{"compound": "Ta2NbVO10", "space_group": "Pm", "system": "N substituting for O (site 9 of 10), 5% N", "method": "PBEsol", "net spin magnetisation per cell [μ_B]": 1, "highest spin moment of any atom [μ_B]": 0.485}